DFT results

gaseous Fe(acac)3, name: tris(acetylacetonato)iron by ωB97M-V//ωB97X-D3(BJ) (remark: not checked against measurements; spin-contaminated) -> IP_vert 8.09 eV
a-InGaZnO (In:Ga:Zn = 1:2:1), O atom (neighbours Ga at 1.95 Å (which has 4 O), Zn at 2.07 Å (3 O), Zn at 2.09 Å (5 O), In at 2.11 Å (4 O); 2.42 Å from the defect) at an O vacancy (charge 0; the missing O was bonded to 1 In, 1 Ga and 1 Zn; nearest metals Ga at 1.6 Å, Zn at 1.8 Å, In at 2.5 Å, Zn at 3.2 Å and Ga at 3.3 Å) by r²SCAN ΔSCF (remark: not checked against measurements; a learned potential made the glass) -> O 1s core-level shift (CLS) from the mean O binding energy in the pristine film 0.15 eV
a-InGaZnO (In:Ga:Zn = 3:1:1), mean spectrum of 8 random O atoms, defect-free, quenched sample 5, 1 eV broadening, energy scale calibrated to ZnO's measured peak by r²SCAN with a full core hole (remark: such values missed their lab check; a learned potential made the glass) -> onset energy of the oxygen K-edge NEXAFS spectrum at the 0.25 Mb level 531.68 eV, center of mass of the O K-edge XAS spectrum between 528 and 548 eV 538.34 eV, 1st peak energy in O K-XANES (of 2 peaks) 534.2 eV, E_peak (O K-edge XAS, 2nd of 2 peaks) 537.8 eV
hexagonal BN, Si_B–C_N center, at the measured lattice, charge +1, spin 1/2, about Cs symmetry, nucleus: N with 3 B at 1.44 to 1.46 Å, 2.57 Å from the atom with the most spin, mean of 2 alike by r²SCAN on HSE06 geometries (remark: in a test radical the isotropic part was over 25% off the all-electron value) -> isotropic ¹⁴N hfcc 1.45 MHz, axial part b of the ¹⁴N hyperfine interaction (A∥ = a_iso + 2b) 1.27 MHz
4H-SiC, Mg_Si–Cl_C center, 4H polytype, charge +1, on the C site with 4 Si at 1.89 Å and the Si site with 4 C at 1.89 to 1.90 Å, atom: Mg with 3 C at 2.01 Å and 1 Cl at 2.33 Å, part of the defect by r²SCAN ΔSCF (remark: such values missed their lab check, which had only other elements; the frozen core may make Mg's shifts 10 to 20% too large) -> Mg 2p binding energy minus that of magnesium substituting for silicon in charge state -2 1.70 eV, initial-state Mg 2p binding-energy shift with respect to the Mg_Si defect with charge -2 1.66 eV, final-state contribution to the Mg 2p core-level shift relative to Mg on the Si site in charge state -2 0.04 eV
amorphous In-Ga mixed oxide with a molar In-to-Ga ratio of 2:1, O atom (bonded to 3 In and 1 Ga; 2.57 Å from the defect) at an O vacancy holding one H (charge +1; as H on metal; the missing O was bonded to 2 In and 2 Ga; nearest metals Ga at 2.0 Å, In at 2.0 Å, In at 2.2 Å, Ga at 2.5 Å and Ga at 3.7 Å) by DFT-r2SCAN (remark: such values missed their lab check; a learned potential made the glass) -> ¹⁷O quadrupolar coupling constant C_Q -1.78 MHz, asymmetry η_Q of the quadrupole coupling tensor 0.65
second intermediate in Si–O bond cleavage of Si(OH)2F-OSiH3 (SiO2 cluster model) by HF in water, 4 further explicit waters, etchant at 1 mol/L, associative path; at this point: adduct by ωB97M-V/SMD//B3LYP-D4 -> Si-O Wiberg bond order (bond to the leaving group) 0.37, central Si atomic charge (IAO) 1.98 e, partial charge on the leaving oxygen from intrinsic atomic orbital analysis -0.85 e
Ge–Ge bond scission by NH2O⁻ in water for the germanium model cluster GeH(OH)2–GeH3, 3 further explicit waters, etchant at 1 mol/L, associative path by PBE0-D3(BJ)/SMD//B3LYP-D4 (remark: this method missed its lab check; the change with temperature is unreliable; ωB97M-V's barriers for Ge and SiGe are far above those from measured etch rates) -> log10 of the Eyring rate constant per bond (s⁻¹) at 80 °C and 1 M etchant 0.7